Simulation summary

Task: estimate the PBEsol result for Ta4Al2CN [P-3m1] (remark: without LO-TO splitting).
Answer: maximum zone-center phonon frequency (no LO-TO splitting) 698 cm⁻¹

Q: What does LDA give for Ag2SnSb [P2_1/m]?
A: The D(E) averaged from about 0.4 eV below to about 0.4 eV above EF is 0.370 states/eV per atom.

Task: estimate the GAM result for Hf3Pt2Se10 [C2/m].
Answer: harmonic average of the effective mass of holes over crystal directions 0.539 m_0

Q: What does r2SCAN-L give for B_C (site 2 of 2) in Hf4Ti2Al3C3 [C2/c] (1-in-6 replacement)?
A: The D(E) averaged from about 0.4 eV below to about 0.4 eV above EF is 0.398 states/eV per atom.

Q: What does PET-MAD-S 1.6 (machine-learned potential) give for Lu_Y in YRhSb [F-43m] (1-in-8 replacement)?
A: The substitutional energy is 0.04 eV.

Task: estimate the r2SCAN result for a (110) slab of YAg2Al [Fm-3m] (slab thickness = 11.9 Å).
Answer: calculated band gap 0.00 eV

Q: What does r2SCAN give for Y2Ir4CoSi3 [P-4m2]?
A: The D(E) averaged from about 0.4 eV below to about 0.4 eV above EF is 0.464 states/eV per atom, the spin polarization ratio near the Fermi energy is -3.31 % and the max. atomic spin moment ms is 2.025 μB.

Q: What does PBEsol give for a neutral P-on-W antisite in WP2 [C2/m] (36-atom cell) (remark: doubtful: the average over energy may be far from the value at the Fermi level itself, and can even change the other way)?
A: The D(E) averaged from about 0.4 eV below to about 0.4 eV above EF is 0.292 states/eV per atom.

Task: estimate the PBEsol result for neutral antisite vanadium on the Ta sublattice in TaVPt6 [P4/mmm] (32-atom supercell, elemental reference states).
Answer: formation enthalpy 0.60 eV

Q: What does optB88-vdW give for Se substituting for Te (4-fold site) in PdTe4 [Pmna] (1 in 32)?
A: The D(E) averaged from about 0.4 eV below to about 0.4 eV above EF is 0.503 states/eV per atom.

Task: estimate the r2SCAN+SOC result for the (100) surface of KTlS [P21/m] (11.1 Å film).
Answer: surface energy per unit area 0.20 J/m²

Task: estimate the SevenNet-0 (machine-learned potential) result for Ag_Hg in HgGa2Se3Te [P1] (1-in-5 replacement).
Answer: substitutional energy 0.15 eV